First-principles data

Ba$_2$CrTaO$_6$ (Fm$\bar{3}$m) / r2SCAN+U / mean atomic volume: 13.1 Å³/atom
CuFeAlO$_4$ (P2$_1$) / r2SCAN+U shifted to the HSE06 gap / lowest photon energy with direct absorption coefficient α$_{dir}$ ≥ 1 μm⁻¹: 3.27 eV / calculated absorption onset relative to the band gap: 0.04 eV / lowest photon energy with direct absorption coefficient α$_{dir}$ ≥ 10 μm⁻¹: 3.31 eV / α$_{dir}$(589 nm): 0.00 per μm / photovoltaic efficiency limit of a 0.5 μm film from direct optical transitions: 2.2 %